Simulation summary

polar orthorhombic (Pca21) ZrO2 with Ge on 6.25% of the cation sites and Ti on 6.25% of the cation sites, stress-free, one quasi-random Zr28Ge2Ti2O64 cell by r2SCAN+rVV10 (remark: the polar phase is strongly distorted) → mean Born effective charge of Ge 4.39 e, mean Born effective charge of Zr 5.39 e, mean Born effective charge of Ti 5.39 e, mean Born effective charge of O -2.66 e